| crystal | symmetry | case | functional | result | expt. |
|---|---|---|---|---|---|
| Zn2SnP2Te | I-4m2 | temperature: 300 | Boltzmann equation in PET-MAD, on a structure that the potential relaxed and DFT didn't | average κ_L at 300 K (MLIP, BTE) 20.29 W/mK; BTE-calculated κ_latt in the direction of easiest heat flow at 300 K (ML interatomic potential) 23.45 W/mK; lattice thermal conductivity along the least conductive direction at 300 K (BTE, machine-learned potential) 13.99 W/mK; κ_L,max/κ_L,min at 300 K (MLIP, BTE) 1.68; Tr(κ_L)/3 of the isotope-pure crystal at 300 K from the phonon Boltzmann equation with an ML interatomic potential 22.21 W/mK; MLIP-BTE average phonon linewidth normalized by frequency at 300 K 0.50 % | - |
| CaMgMo3O8 | P63mc | temperature: 300 | Boltzmann equation in PET-MAD, on a structure that the potential relaxed and DFT didn't | average κ_L at 300 K (MLIP, BTE) 6.13 W/mK; BTE-calculated κ_latt in the direction of easiest heat flow at 300 K (ML interatomic potential) 7.43 W/mK; lattice thermal conductivity along the least conductive direction at 300 K (BTE, machine-learned potential) 3.53 W/mK; κ_L,max/κ_L,min at 300 K (MLIP, BTE) 2.11; Tr(κ_L)/3 of the isotope-pure crystal at 300 K from the phonon Boltzmann equation with an ML interatomic potential 6.28 W/mK; MLIP-BTE average phonon linewidth normalized by frequency at 300 K 1.80 % | - |
| Li2BaW2O8 | P21/c | temperature: 300 | Boltzmann equation in PET-MAD, on a structure that the potential relaxed and DFT didn't | average κ_L at 300 K (MLIP, BTE) 0.80 W/mK; BTE-calculated κ_latt in the direction of easiest heat flow at 300 K (ML interatomic potential) 0.94 W/mK; lattice thermal conductivity along the least conductive direction at 300 K (BTE, machine-learned potential) 0.69 W/mK; κ_L,max/κ_L,min at 300 K (MLIP, BTE) 1.36; Tr(κ_L)/3 of the isotope-pure crystal at 300 K from the phonon Boltzmann equation with an ML interatomic potential 0.80 W/mK; MLIP-BTE average phonon linewidth normalized by frequency at 300 K 4.91 % | - |
| α-AlF3 | - | temperature: 300, grain: 20 | Boltzmann equation in PET-MAD, on a structure that the potential relaxed and DFT didn't | average κ_L at 300 K (MLIP, BTE) 19.55 W/mK; BTE-calculated κ_latt in the direction of easiest heat flow at 300 K (ML interatomic potential) 24.13 W/mK; lattice thermal conductivity along the least conductive direction at 300 K (BTE, machine-learned potential) 17.26 W/mK; κ_L,max/κ_L,min at 300 K (MLIP, BTE) 1.40; Tr(κ_L)/3 of the isotope-pure crystal at 300 K from the phonon Boltzmann equation with an ML interatomic potential 19.55 W/mK; MLIP-BTE average phonon linewidth normalized by frequency at 300 K 1.10 % | AlF3 (phase not stated): thermal conductivity 0.31 W/(m K) (cross-plane, 0.194-0.544 um film on sapphire) |
| YPtAs | F-43m | temperature: 300 | Boltzmann equation in PET-MAD, on a structure that the potential relaxed and DFT didn't | average κ_L at 300 K (MLIP, BTE) 1.39 W/mK; BTE-calculated κ_latt in the direction of easiest heat flow at 300 K (ML interatomic potential) 1.39 W/mK; lattice thermal conductivity along the least conductive direction at 300 K (BTE, machine-learned potential) 1.39 W/mK; κ_L,max/κ_L,min at 300 K (MLIP, BTE) 1.00; Tr(κ_L)/3 of the isotope-pure crystal at 300 K from the phonon Boltzmann equation with an ML interatomic potential 1.39 W/mK; MLIP-BTE average phonon linewidth normalized by frequency at 300 K 5.90 % | - |
| LaCu2O4 | Cmmm | temperature: 300 | Boltzmann equation in PET-MAD, on a structure that the potential relaxed and DFT didn't | average κ_L at 300 K (MLIP, BTE) 9.61 W/mK; BTE-calculated κ_latt in the direction of easiest heat flow at 300 K (ML interatomic potential) 14.94 W/mK; lattice thermal conductivity along the least conductive direction at 300 K (BTE, machine-learned potential) 6.55 W/mK; κ_L,max/κ_L,min at 300 K (MLIP, BTE) 2.28; Tr(κ_L)/3 of the isotope-pure crystal at 300 K from the phonon Boltzmann equation with an ML interatomic potential 9.65 W/mK; MLIP-BTE average phonon linewidth normalized by frequency at 300 K 1.71 % | - |
| CuHgGe2O6 | P2_1/c | temperature: 300 | Boltzmann equation in PET-OMat, on a structure that the potential relaxed and DFT didn't | average κ_L at 300 K (MLIP, BTE) 1.18 W/mK; BTE-calculated κ_latt in the direction of easiest heat flow at 300 K (ML interatomic potential) 1.66 W/mK; lattice thermal conductivity along the least conductive direction at 300 K (BTE, machine-learned potential) 0.87 W/mK; κ_L,max/κ_L,min at 300 K (MLIP, BTE) 1.90; Tr(κ_L)/3 of the isotope-pure crystal at 300 K from the phonon Boltzmann equation with an ML interatomic potential 1.18 W/mK; MLIP-BTE average phonon linewidth normalized by frequency at 300 K 4.21 % | - |
| Fe2OsAl2Si3 | P-1 | temperature: 300 | Boltzmann equation in PET-MAD, on a structure that the potential relaxed and DFT didn't | average κ_L at 300 K (MLIP, BTE) 7.72 W/mK; BTE-calculated κ_latt in the direction of easiest heat flow at 300 K (ML interatomic potential) 8.41 W/mK; lattice thermal conductivity along the least conductive direction at 300 K (BTE, machine-learned potential) 6.93 W/mK; κ_L,max/κ_L,min at 300 K (MLIP, BTE) 1.21; Tr(κ_L)/3 of the isotope-pure crystal at 300 K from the phonon Boltzmann equation with an ML interatomic potential 7.76 W/mK; MLIP-BTE average phonon linewidth normalized by frequency at 300 K 1.10 % | - |
| Li2NiTiO4 | P2/c | temperature: 300 | Boltzmann equation in PET-OMat, on a structure that the potential relaxed and DFT didn't | average κ_L at 300 K (MLIP, BTE) 4.22 W/mK; BTE-calculated κ_latt in the direction of easiest heat flow at 300 K (ML interatomic potential) 5.00 W/mK; lattice thermal conductivity along the least conductive direction at 300 K (BTE, machine-learned potential) 3.42 W/mK; κ_L,max/κ_L,min at 300 K (MLIP, BTE) 1.46; Tr(κ_L)/3 of the isotope-pure crystal at 300 K from the phonon Boltzmann equation with an ML interatomic potential 4.24 W/mK; MLIP-BTE average phonon linewidth normalized by frequency at 300 K 5.60 % | - |
| SiO2 | I-42d | temperature: 300 | Boltzmann equation in PET-MAD, on a structure that the potential relaxed and DFT didn't | average κ_L at 300 K (MLIP, BTE) 13.08 W/mK; BTE-calculated κ_latt in the direction of easiest heat flow at 300 K (ML interatomic potential) 14.06 W/mK; lattice thermal conductivity along the least conductive direction at 300 K (BTE, machine-learned potential) 11.10 W/mK; κ_L,max/κ_L,min at 300 K (MLIP, BTE) 1.27; Tr(κ_L)/3 of the isotope-pure crystal at 300 K from the phonon Boltzmann equation with an ML interatomic potential 13.10 W/mK; MLIP-BTE average phonon linewidth normalized by frequency at 300 K 2.44 % | SiO2 (amorphous, vitreous silica): thermal conductivity 1.4 W/(m K) (298 K) |
| CdZnTeS | R3m | temperature: 300 | Boltzmann equation in PET-MAD, on a structure that the potential relaxed and DFT didn't | average κ_L at 300 K (MLIP, BTE) 10.47 W/mK; BTE-calculated κ_latt in the direction of easiest heat flow at 300 K (ML interatomic potential) 11.32 W/mK; lattice thermal conductivity along the least conductive direction at 300 K (BTE, machine-learned potential) 8.78 W/mK; κ_L,max/κ_L,min at 300 K (MLIP, BTE) 1.29; Tr(κ_L)/3 of the isotope-pure crystal at 300 K from the phonon Boltzmann equation with an ML interatomic potential 10.87 W/mK; MLIP-BTE average phonon linewidth normalized by frequency at 300 K 1.21 % | - |
| SrTiPd2Sb2 | I-42d | temperature: 300 | Boltzmann equation in PET-MAD, on a structure that the potential relaxed and DFT didn't | average κ_L at 300 K (MLIP, BTE) 0.66 W/mK; BTE-calculated κ_latt in the direction of easiest heat flow at 300 K (ML interatomic potential) 0.75 W/mK; lattice thermal conductivity along the least conductive direction at 300 K (BTE, machine-learned potential) 0.62 W/mK; κ_L,max/κ_L,min at 300 K (MLIP, BTE) 1.21; Tr(κ_L)/3 of the isotope-pure crystal at 300 K from the phonon Boltzmann equation with an ML interatomic potential 0.66 W/mK; MLIP-BTE average phonon linewidth normalized by frequency at 300 K 4.90 % | - |
| BiCuO2 | P21/c | temperature: 300 | Boltzmann equation in PET-MAD, on a structure that the potential relaxed and DFT didn't | average κ_L at 300 K (MLIP, BTE) 2.23 W/mK; BTE-calculated κ_latt in the direction of easiest heat flow at 300 K (ML interatomic potential) 3.24 W/mK; lattice thermal conductivity along the least conductive direction at 300 K (BTE, machine-learned potential) 1.19 W/mK; κ_L,max/κ_L,min at 300 K (MLIP, BTE) 2.73; Tr(κ_L)/3 of the isotope-pure crystal at 300 K from the phonon Boltzmann equation with an ML interatomic potential 2.23 W/mK; MLIP-BTE average phonon linewidth normalized by frequency at 300 K 2.86 % | - |
| MgNiO2 | P-3m1 | temperature: 300 | Boltzmann equation in PET-OMat, on a structure that the potential relaxed and DFT didn't | average κ_L at 300 K (MLIP, BTE) 14.63 W/mK; BTE-calculated κ_latt in the direction of easiest heat flow at 300 K (ML interatomic potential) 16.38 W/mK; lattice thermal conductivity along the least conductive direction at 300 K (BTE, machine-learned potential) 11.11 W/mK; κ_L,max/κ_L,min at 300 K (MLIP, BTE) 1.47; Tr(κ_L)/3 of the isotope-pure crystal at 300 K from the phonon Boltzmann equation with an ML interatomic potential 15.33 W/mK; MLIP-BTE average phonon linewidth normalized by frequency at 300 K 1.44 % | - |
| KNaMgSiO4 | Pca2_1 | temperature: 300 | Boltzmann equation in PET-MAD, on a structure that the potential relaxed and DFT didn't | average κ_L at 300 K (MLIP, BTE) 1.70 W/mK; Tr(κ_L)/3 of the isotope-pure crystal at 300 K from the phonon Boltzmann equation with an ML interatomic potential 1.70 W/mK; MLIP-BTE average phonon linewidth normalized by frequency at 300 K 3.70 %; fractional contribution of the wave-like channel to κ_ph at T = 300 K from the BTE using a machine-learning potential (MLP) 44.00 %; fractional four-phonon scattering rate Γ_4/Γ_tot of heat-carrying phonons at 300 K from the Boltzmann transport equation (BTE) using an ML interatomic potential 14.0 %; Λ_50 at 300 K (phonon BTE, MLIP) 13.8 nm | - |
| SrCaO2 | R-3m | temperature: 300, grain: 20 | Boltzmann equation in PET-MAD, on a structure that the potential relaxed and DFT didn't | average κ_L at 300 K (MLIP, BTE) 8.14 W/mK; BTE-calculated κ_latt in the direction of easiest heat flow at 300 K (ML interatomic potential) 8.32 W/mK; lattice thermal conductivity along the least conductive direction at 300 K (BTE, machine-learned potential) 7.79 W/mK; κ_L,max/κ_L,min at 300 K (MLIP, BTE) 1.07; Tr(κ_L)/3 of the isotope-pure crystal at 300 K from the phonon Boltzmann equation with an ML interatomic potential 8.19 W/mK; MLIP-BTE average phonon linewidth normalized by frequency at 300 K 2.58 % | - |
| RbMgAs | P4/nmm | temperature: 300 | Boltzmann equation in PET-MAD, on a structure that the potential relaxed and DFT didn't | average κ_L at 300 K (MLIP, BTE) 3.34 W/mK; BTE-calculated κ_latt in the direction of easiest heat flow at 300 K (ML interatomic potential) 4.37 W/mK; lattice thermal conductivity along the least conductive direction at 300 K (BTE, machine-learned potential) 1.29 W/mK; κ_L,max/κ_L,min at 300 K (MLIP, BTE) 3.40; Tr(κ_L)/3 of the isotope-pure crystal at 300 K from the phonon Boltzmann equation with an ML interatomic potential 3.40 W/mK; MLIP-BTE average phonon linewidth normalized by frequency at 300 K 1.64 % | - |
| BaHfW2N6 | C2/c | temperature: 300 | Boltzmann equation in PET-MAD, on a structure that the potential relaxed and DFT didn't | average κ_L at 300 K (MLIP, BTE) 5.47 W/mK; BTE-calculated κ_latt in the direction of easiest heat flow at 300 K (ML interatomic potential) 6.37 W/mK; lattice thermal conductivity along the least conductive direction at 300 K (BTE, machine-learned potential) 4.75 W/mK; κ_L,max/κ_L,min at 300 K (MLIP, BTE) 1.34; Tr(κ_L)/3 of the isotope-pure crystal at 300 K from the phonon Boltzmann equation with an ML interatomic potential 5.49 W/mK; MLIP-BTE average phonon linewidth normalized by frequency at 300 K 1.45 % | - |
| Ca7Al2Si2Te6 | P-3m1 | temperature: 300 | Boltzmann equation in PET-MAD, on a structure that the potential relaxed and DFT didn't | average κ_L at 300 K (MLIP, BTE) 3.65 W/mK; BTE-calculated κ_latt in the direction of easiest heat flow at 300 K (ML interatomic potential) 4.12 W/mK; lattice thermal conductivity along the least conductive direction at 300 K (BTE, machine-learned potential) 2.72 W/mK; κ_L,max/κ_L,min at 300 K (MLIP, BTE) 1.52; Tr(κ_L)/3 of the isotope-pure crystal at 300 K from the phonon Boltzmann equation with an ML interatomic potential 3.74 W/mK; MLIP-BTE average phonon linewidth normalized by frequency at 300 K 1.31 % | - |
| Cd6SnO8 | Fm-3m | temperature: 300 | Boltzmann equation in PET-MAD, on a structure that the potential relaxed and DFT didn't | average κ_L at 300 K (MLIP, BTE) 5.07 W/mK; BTE-calculated κ_latt in the direction of easiest heat flow at 300 K (ML interatomic potential) 5.07 W/mK; lattice thermal conductivity along the least conductive direction at 300 K (BTE, machine-learned potential) 5.07 W/mK; κ_L,max/κ_L,min at 300 K (MLIP, BTE) 1.00; Tr(κ_L)/3 of the isotope-pure crystal at 300 K from the phonon Boltzmann equation with an ML interatomic potential 5.11 W/mK; MLIP-BTE average phonon linewidth normalized by frequency at 300 K 4.48 % | - |
| Zn2TaN3 | Cmc2_1 | temperature: 300 | Boltzmann equation in PET-MAD, on a structure that the potential relaxed and DFT didn't | average κ_L at 300 K (MLIP, BTE) 27.75 W/mK; BTE-calculated κ_latt in the direction of easiest heat flow at 300 K (ML interatomic potential) 30.18 W/mK; lattice thermal conductivity along the least conductive direction at 300 K (BTE, machine-learned potential) 25.06 W/mK; κ_L,max/κ_L,min at 300 K (MLIP, BTE) 1.20; Tr(κ_L)/3 of the isotope-pure crystal at 300 K from the phonon Boltzmann equation with an ML interatomic potential 29.31 W/mK; MLIP-BTE average phonon linewidth normalized by frequency at 300 K 0.74 % | - |
| LiIn3AlP3TeS | Imm2 | temperature: 300 | Boltzmann equation in PET-MAD, on a structure that the potential relaxed and DFT didn't | average κ_L at 300 K (MLIP, BTE) 12.97 W/mK; BTE-calculated κ_latt in the direction of easiest heat flow at 300 K (ML interatomic potential) 19.17 W/mK; lattice thermal conductivity along the least conductive direction at 300 K (BTE, machine-learned potential) 3.71 W/mK; κ_L,max/κ_L,min at 300 K (MLIP, BTE) 5.17; Tr(κ_L)/3 of the isotope-pure crystal at 300 K from the phonon Boltzmann equation with an ML interatomic potential 13.44 W/mK; MLIP-BTE average phonon linewidth normalized by frequency at 300 K 0.56 % | - |
| CdInGaSnP4 | P222 | temperature: 300 | Boltzmann equation in PET-MAD, on a structure that the potential relaxed and DFT didn't | average κ_L at 300 K (MLIP, BTE) 24.21 W/mK; BTE-calculated κ_latt in the direction of easiest heat flow at 300 K (ML interatomic potential) 24.55 W/mK; lattice thermal conductivity along the least conductive direction at 300 K (BTE, machine-learned potential) 23.97 W/mK; κ_L,max/κ_L,min at 300 K (MLIP, BTE) 1.02; Tr(κ_L)/3 of the isotope-pure crystal at 300 K from the phonon Boltzmann equation with an ML interatomic potential 26.27 W/mK; MLIP-BTE average phonon linewidth normalized by frequency at 300 K 0.37 % | - |
| RbBaSr3MgSbTe4 | P4/nmm | temperature: 300 | Boltzmann equation in PET-MAD, on a structure that the potential relaxed and DFT didn't | average κ_L at 300 K (MLIP, BTE) 3.53 W/mK; BTE-calculated κ_latt in the direction of easiest heat flow at 300 K (ML interatomic potential) 4.55 W/mK; lattice thermal conductivity along the least conductive direction at 300 K (BTE, machine-learned potential) 1.49 W/mK; κ_L,max/κ_L,min at 300 K (MLIP, BTE) 3.06; Tr(κ_L)/3 of the isotope-pure crystal at 300 K from the phonon Boltzmann equation with an ML interatomic potential 3.60 W/mK; MLIP-BTE average phonon linewidth normalized by frequency at 300 K 1.49 % | - |
| MgBeSe2 | I-42d | temperature: 300 | Boltzmann equation in PET-MAD, on a structure that the potential relaxed and DFT didn't | average κ_L at 300 K (MLIP, BTE) 20.19 W/mK; BTE-calculated κ_latt in the direction of easiest heat flow at 300 K (ML interatomic potential) 21.13 W/mK; lattice thermal conductivity along the least conductive direction at 300 K (BTE, machine-learned potential) 18.30 W/mK; κ_L,max/κ_L,min at 300 K (MLIP, BTE) 1.15; Tr(κ_L)/3 of the isotope-pure crystal at 300 K from the phonon Boltzmann equation with an ML interatomic potential 22.30 W/mK; MLIP-BTE average phonon linewidth normalized by frequency at 300 K 0.56 % | - |
| Sc2Al4WO12 | R-3 | temperature: 300 | Boltzmann equation in PET-MAD, on a structure that the potential relaxed and DFT didn't | average κ_L at 300 K (MLIP, BTE) 10.15 W/mK; BTE-calculated κ_latt in the direction of easiest heat flow at 300 K (ML interatomic potential) 10.31 W/mK; lattice thermal conductivity along the least conductive direction at 300 K (BTE, machine-learned potential) 9.83 W/mK; κ_L,max/κ_L,min at 300 K (MLIP, BTE) 1.05; Tr(κ_L)/3 of the isotope-pure crystal at 300 K from the phonon Boltzmann equation with an ML interatomic potential 10.18 W/mK; MLIP-BTE average phonon linewidth normalized by frequency at 300 K 1.28 % | - |
| AlGeAs | P3m1 | temperature: 300 | Boltzmann equation in PET-MAD, on a structure that the potential relaxed and DFT didn't | average κ_L at 300 K (MLIP, BTE) 41.32 W/mK; BTE-calculated κ_latt in the direction of easiest heat flow at 300 K (ML interatomic potential) 44.65 W/mK; lattice thermal conductivity along the least conductive direction at 300 K (BTE, machine-learned potential) 34.65 W/mK; κ_L,max/κ_L,min at 300 K (MLIP, BTE) 1.29; Tr(κ_L)/3 of the isotope-pure crystal at 300 K from the phonon Boltzmann equation with an ML interatomic potential 43.54 W/mK; MLIP-BTE average phonon linewidth normalized by frequency at 300 K 0.37 % | - |
| ordered Ga0.5Al0.5F3 | R-3 | temperature: 300 | Boltzmann equation in PET-MAD, on a structure that the potential relaxed and DFT didn't | average κ_L at 300 K (MLIP, BTE) 11.60 W/mK; BTE-calculated κ_latt in the direction of easiest heat flow at 300 K (ML interatomic potential) 14.15 W/mK; lattice thermal conductivity along the least conductive direction at 300 K (BTE, machine-learned potential) 10.32 W/mK; κ_L,max/κ_L,min at 300 K (MLIP, BTE) 1.37; Tr(κ_L)/3 of the isotope-pure crystal at 300 K from the phonon Boltzmann equation with an ML interatomic potential 11.62 W/mK; MLIP-BTE average phonon linewidth normalized by frequency at 300 K 1.54 % | - |
| AgSr2Cu2V3O12 | I4_1/a | temperature: 300 | Boltzmann equation in PET-OMat, on a structure that the potential relaxed and DFT didn't | average κ_L at 300 K (MLIP, BTE) 0.82 W/mK; BTE-calculated κ_latt in the direction of easiest heat flow at 300 K (ML interatomic potential) 0.90 W/mK; lattice thermal conductivity along the least conductive direction at 300 K (BTE, machine-learned potential) 0.65 W/mK; κ_L,max/κ_L,min at 300 K (MLIP, BTE) 1.38; Tr(κ_L)/3 of the isotope-pure crystal at 300 K from the phonon Boltzmann equation with an ML interatomic potential 0.82 W/mK; MLIP-BTE average phonon linewidth normalized by frequency at 300 K 6.79 % | - |
| TlBiTeS | R3m | temperature: 300 | Boltzmann equation in PET-MAD, on a structure that the potential relaxed and DFT didn't | average κ_L at 300 K (MLIP, BTE) 0.82 W/mK; BTE-calculated κ_latt in the direction of easiest heat flow at 300 K (ML interatomic potential) 0.94 W/mK; lattice thermal conductivity along the least conductive direction at 300 K (BTE, machine-learned potential) 0.57 W/mK; κ_L,max/κ_L,min at 300 K (MLIP, BTE) 1.65; Tr(κ_L)/3 of the isotope-pure crystal at 300 K from the phonon Boltzmann equation with an ML interatomic potential 0.82 W/mK; MLIP-BTE average phonon linewidth normalized by frequency at 300 K 7.06 % | - |
| NaFePtO4 | P2/m | temperature: 300 | Boltzmann equation in PET-OMat, on a structure that the potential relaxed and DFT didn't | average κ_L at 300 K (MLIP, BTE) 10.73 W/mK; BTE-calculated κ_latt in the direction of easiest heat flow at 300 K (ML interatomic potential) 20.82 W/mK; lattice thermal conductivity along the least conductive direction at 300 K (BTE, machine-learned potential) 2.04 W/mK; κ_L,max/κ_L,min at 300 K (MLIP, BTE) 10.22; Tr(κ_L)/3 of the isotope-pure crystal at 300 K from the phonon Boltzmann equation with an ML interatomic potential 10.79 W/mK; MLIP-BTE average phonon linewidth normalized by frequency at 300 K 2.23 % | - |
| LiScMg2Sn2 | P-4m2 | temperature: 300, grain: 50 | Boltzmann equation in PET-MAD, on a structure that the potential relaxed and DFT didn't | average κ_L at 300 K (MLIP, BTE) 6.21 W/mK; BTE-calculated κ_latt in the direction of easiest heat flow at 300 K (ML interatomic potential) 6.28 W/mK; lattice thermal conductivity along the least conductive direction at 300 K (BTE, machine-learned potential) 6.08 W/mK; κ_L,max/κ_L,min at 300 K (MLIP, BTE) 1.03; Tr(κ_L)/3 of the isotope-pure crystal at 300 K from the phonon Boltzmann equation with an ML interatomic potential 6.39 W/mK; MLIP-BTE average phonon linewidth normalized by frequency at 300 K 1.36 % | - |